Crystal; Space group; Method; m_e* [m₀]
Sc₆SeTe₈; P3m1; r2SCAN+rVV10; 0.53